Simulation summary

- BaZrP2O8 in P-3m1, #164: LDA mean atomic volume 14.5 Å^3/atom
- MgCdSi2Sb4 in I-4, #82: PBEsol calculated band-gap energy 0.60 eV
- LaNiAs in P63/mmc, #194: PBEsol minimum optical phonon frequency ω_min at the Γ point (imaginary modes negative) 65.29 cm^-1
- NaCaLuH6 in P-6, #174, -1.5% biaxial strain in (0001), no Poisson relaxation: HSE06 calculated minimum direct energy gap 4.808 eV
- ZrHf2Mo in P4/mmm, #123: LAK mean atomic volume 21.7 Å^3/atom
- Ca4P2ClBr in P2/m, #10: WC calculated band-gap energy 1.47 eV
- FrCs3I4 in Cmmm: r2SCAN theoretical density 3.910 g/cc, mean nearest-neighbour distance 3.898 angstrom, a-axis lattice constant 11.08 angstrom, unit cell dimension b 15.65 angstrom, lattice constant c 5.530 angstrom, average distance from the Cs site to its 6 nearest neighbors 3.904 angstrom
- Si2GeSn in Cm, -1% uniaxial strain along [010]: r2SCAN minimum optical phonon frequency ω_min at the Γ point (imaginary modes negative) 29.77 cm^-1
- 1T-TaSe2 in P-3m1, +1.6% uniaxial strain along [11-20]: r2SCAN+D3(BJ) calculated band-gap energy 0.00 eV [lab value: unstrained TaSe2 (2H, P63/mmc): band gap = 0 eV (a metal, no gap)]
- TaMoS3Te in P3m1, #156: rVV10 (remark: doubtful) DOS within ~0.2 eV of E_F 0.550 states/eV per atom
- LaLu5WO12 in P1, #1: PBEsol calculated minimum direct energy gap 2.849 eV
- HgIn2SeTe3 in P1, #1: r2SCAN enthalpy of formation -0.45 eV per atom
- Mg3Cd2ZnO6 in Amm2: rVV10 (remark: without LO-TO splitting) highest optical phonon frequency at Γ 563 cm^-1
- Ga2Al2N3P in Cmm2, #35, under biaxial strain of +1.5% in the (001) plane: HSE06 calculated minimum direct energy gap 0.974 eV
- Mg2Cd3S4Se in R3m, #160, +1.5% biaxial strain in (10-10), no Poisson relaxation: HSE06 calculated band-gap energy 1.98 eV
- MoNb2TaC4 in Pmmm: r2SCAN enthalpy of formation -0.51 eV per atom
- Y6Pd2LiZn3 in I4mm, #107: MACE-MPA-0 (machine-learned potential) enthalpy of formation -0.48 eV per atom
- CoAuAg2 in R3m, #160: MACE-MPA-0 (machine-learned potential) mean atomic volume 16.4 Å^3/atom
- ordered In2Se1.5S1.5 in Cm, #8: r2SCAN+D3(BJ) (remark: doubtful) conduction-band effective mass 0.44 m0
- InGa2Al3As4Sb2 in Cm, +1.5% uniaxial strain along [100]: PET-OMAD-S (machine-learned potential) (remark: without LO-TO splitting) highest optical phonon frequency at Γ 341 cm^-1
- FeCu4S4 in I-42m, #121, under an applied pressure of 1.5 GPa: r2SCAN+rVV10 calculated band-gap energy 0.00 eV
- NbSnS2Se2 in P-3m1, -2.4% biaxial strain in the (0001) plane: rVV10 DOS within ~0.2 eV of E_F 0.380 states/eV per atom, strain energy 12.31 meV atom⁻¹, half-trace of the in-plane stress tensor (compression negative) -3.670 GPa
- CuHg2InTe4 in Cm, #8: HSE06 calculated minimum direct energy gap 0.426 eV
- RuGe2 in I4/mcm, #140: PBEsol enthalpy of formation -0.20 eV per atom